DFT results

Formula	Symmetry	System	Theory	Remark	Density of states N(E) averaged over approximately E_F ± 0.2 eV [states/eV per atom]
Hf4SnSe9Te	Cm	sheet, 1 layer	DFT-LDA	-	0.131
tetragonal In3Sn(100) slab	I4/mmm	7.0 Å thick film	HSE06 hybrid DFT	doubtful	0.522
TaO	Pm-3m	(110) surface, 6.9 Å film	AM05	-	0.662
monoclinic MgAg3ZnGa(100) slab	P2_1/m	14.8 Å thick film	rMS-RPBEl	doubtful	0.363
triclinic ordered TiTa0.5Nb1.5(001) slab	P-1	13.8 Å thick film	r2SCAN meta-GGA	-	1.441
hexagonal Nb2ZnAl3(10-10) slab	P6_3/mmc	4.4 Å thick film	r²SCAN+SOC	-	0.939
AgIn5	-	(110)-oriented slab, approximately 9 Å thick, with Zn on the outermost In sites	r2SCAN meta-GGA	doubtful	0.367
monoclinic VB3(001) slab	C2/m	11.0 Å thick film	DFT-LDA	-	0.482